{"compound": "orthorhombic LuPa3N4", "space_group": "Cmmm", "method": "r2SCAN meta-GGA", "rigidity modulus [GPa]": 109, "E [GPa]": 281}
{"compound": "GdZr7O15F", "space_group": "P1", "method": "r2SCAN meta-GGA", "rigidity modulus [GPa]": 86, "E [GPa]": 220}
{"compound": "tetragonal TaGaAs", "space_group": "P4/nmm", "method": "r2SCAN meta-GGA", "rigidity modulus [GPa]": 88, "E [GPa]": 223}
{"compound": "Sn2AsTe", "space_group": "P2/m", "method": "r²SCAN+rVV10", "rigidity modulus [GPa]": 14, "E [GPa]": 37}
{"compound": "rhombohedral Nb2BS2", "space_group": "R-3m", "method": "r²SCAN+rVV10", "rigidity modulus [GPa]": 50, "E [GPa]": 122}
{"compound": "tetragonal Zn2PCl", "space_group": "I-42d", "method": "r²SCAN+rVV10", "rigidity modulus [GPa]": 18, "E [GPa]": 48}
{"compound": "hexagonal RbTa3Mo6Si18N36", "space_group": "P-6m2", "method": "r2SCAN meta-GGA", "rigidity modulus [GPa]": 45, "E [GPa]": 113}
{"compound": "cubic Nb24O25", "space_group": "Pm-3m", "method": "r2SCAN meta-GGA", "rigidity modulus [GPa]": 140, "E [GPa]": 355}
{"compound": "rhombohedral Ti3WC4", "space_group": "R-3m", "method": "r2SCAN meta-GGA", "rigidity modulus [GPa]": 215, "E [GPa]": 520}
{"compound": "TaAlSi38C40", "space_group": "Pmm2", "method": "r²SCAN+rVV10", "rigidity modulus [GPa]": 189, "E [GPa]": 444}
{"compound": "tetragonal NaAlSe2", "space_group": "I4/mcm", "method": "r2SCAN meta-GGA", "rigidity modulus [GPa]": 12, "E [GPa]": 32}
{"compound": "Zn3Re4Si5O6N10", "space_group": "R3m", "system": "no spin", "method": "r2SCAN meta-GGA", "rigidity modulus [GPa]": 125, "E [GPa]": 325}
{"compound": "CrFe2Pt4", "space_group": "P4/mmm", "method": "r2SCAN meta-GGA", "rigidity modulus [GPa]": 96, "E [GPa]": 252}
{"compound": "AgSbS", "space_group": "Pnma", "method": "r²SCAN+rVV10", "rigidity modulus [GPa]": 10, "E [GPa]": 28}
{"compound": "monoclinic In2SiO5", "space_group": "C2/c", "method": "r²SCAN+rVV10", "rigidity modulus [GPa]": 64, "E [GPa]": 168}
{"compound": "Ni12Zn3GaN3", "space_group": "R-3m", "method": "r2SCAN meta-GGA", "rigidity modulus [GPa]": 67, "E [GPa]": 182}
{"compound": "tetragonal Ac3GeS2", "space_group": "I4/mmm", "method": "r2SCAN meta-GGA", "rigidity modulus [GPa]": 35, "E [GPa]": 90}
{"compound": "cubic Li2AgAs", "space_group": "F-43m", "method": "r²SCAN+rVV10", "rigidity modulus [GPa]": 26, "E [GPa]": 69}
{"compound": "cubic Zn3Al2Sn3As8", "space_group": "I-43m", "method": "r²SCAN+rVV10", "rigidity modulus [GPa]": 35, "E [GPa]": 90}
{"compound": "trigonal HfZr2Al12C12", "space_group": "P-3m1", "method": "r2SCAN meta-GGA", "rigidity modulus [GPa]": 133, "E [GPa]": 322}
{"compound": "hexagonal ordered CoSb0.5As0.5", "space_group": "P-6m2", "method": "r²SCAN+rVV10", "rigidity modulus [GPa]": 76, "E [GPa]": 196}
{"compound": "tetragonal WMn4Ni8Hg8", "space_group": "P4/m", "method": "r2SCAN meta-GGA", "rigidity modulus [GPa]": 29, "E [GPa]": 75}
{"compound": "KWO3", "space_group": "P63/mmc", "method": "r²SCAN+rVV10", "rigidity modulus [GPa]": 72, "E [GPa]": 187}
{"compound": "rhombohedral Ti2Al4C5", "space_group": "R-3m", "method": "r2SCAN meta-GGA", "rigidity modulus [GPa]": 132, "E [GPa]": 324}
{"compound": "tetragonal Ti2C", "space_group": "I41/amd", "method": "r2SCAN meta-GGA", "rigidity modulus [GPa]": 113, "E [GPa]": 278}
{"compound": "trigonal LiNi3Al2", "space_group": "P-3m1", "method": "r2SCAN meta-GGA", "rigidity modulus [GPa]": 42, "E [GPa]": 115}
{"compound": "monoclinic Sc5SiSe5", "space_group": "C2/m", "method": "r²SCAN+rVV10", "rigidity modulus [GPa]": 52, "E [GPa]": 126}
{"compound": "LiCuZn2Ga2Si6S6", "space_group": "C2/m", "method": "r²SCAN+rVV10", "rigidity modulus [GPa]": 37, "E [GPa]": 96}
{"compound": "CaGdLuO4", "space_group": "Pnma", "method": "r2SCAN meta-GGA", "rigidity modulus [GPa]": 71, "E [GPa]": 182}
{"compound": "hexagonal SrCoAl4", "space_group": "P6/mmm", "method": "r2SCAN meta-GGA", "rigidity modulus [GPa]": 49, "E [GPa]": 116}
{"compound": "Sc6Pd16Si7", "space_group": "Fm-3m", "method": "r2SCAN meta-GGA", "rigidity modulus [GPa]": 62, "E [GPa]": 161}
{"compound": "monoclinic CaTbGe3", "space_group": "P21/m", "method": "r2SCAN meta-GGA", "rigidity modulus [GPa]": 32, "E [GPa]": 82}